Computed values

| crystal | symmetry | case | functional | largest spin moment on one atom [μB] |
|---|---|---|---|---|
| Rb$_{5}$RhTeO$_{2}$ | P4/mmm | - | DFT-LDA | 1.250 |
| C$_{14}$H$_{14}$NiO$_{16}$ | P$\bar{1}$ | - | r2SCAN+rVV10 | 1.714 |
| VWS3Se | P3m1, no. 156 | under 8 GPa | HISS | 1.149 |
| HfMnCrO$_{6}$ | P312 | on the lattice of TiMnCrO6 | HSE06 hybrid DFT | 2.864 |